Computed values

Au2HgSiS3Te in Cm, +2.25% biaxial strain in the (001) plane, other dimensions held by hybrid DFT (HSE06) → computed band gap 1.03 eV
monoclinic TiRbKF4Cl2 in Cm, #8 by optB86b-vdW (remark: doubtful: it relaxed to a cell whose proportions differ from the given one's by over 8%) → computed band gap 3.22 eV
YPd in Cmcm by TPSS → computed band gap 0.00 eV
Ta3Ru in Fm-3m by HSEsol → computed band gap 0.00 eV
orthorhombic dicobalt nitride (Co2N) in Pnnm, #58 by DFT (LDA) → computed band gap 0.00 eV
trigonal cesium silver iridium chloride (Cs2AgIrCl6) in P-3m1, #164 by DFT (LDA) → computed band gap 1.77 eV
AlInGa4PAs5 in Pmm2 by hybrid DFT (HSE06) → computed band gap 1.51 eV
tetragonal hafnium(IV) silicate (HfSiO4) in I41/amd, #141, (100)-plane biaxial strain: +1% by RS-DDH → computed band gap 8.02 eV; vs lab value: unstrained HfSiO4 (amorphous): band gap 6.0 eV
SrSn2TeS2 in C2 by DFT (LDA) → computed band gap 0.42 eV
hexagonal AlMo4SiN2 in P-6m2, #187, in the unit cell of Ti4AlSiN2 by DFT (PBEsol) → computed band gap 0.00 eV
monoclinic magnesium bismuth arsenide (Mg2Bi3As) in C2, #5 by RS-DDH → computed band gap 0.41 eV
Ta2AlC MAX phase in P63/mmc by DFT (PBEsol) → computed band gap 0.00 eV; vs lab value: band gap 0 eV (211 MAX phase, a metal, no gap)
trigonal calcium indium iron fluoride (CaInFeF6) in P3m1, #156 by hybrid DFT (HSE06) → computed band gap 2.03 eV
Pt6InSi in P4/mmm by MVS → computed band gap 0.00 eV
tetragonal ordered In0.5Ga0.375Al0.125As in P-4m2, #115, in the unit cell of In4Ga3AlSb8 by hybrid DFT (HSE06) → computed band gap 0.00 eV
cubic intermetallic SrYIr4 in F-43m, #216 by rVV10 → computed band gap 0.00 eV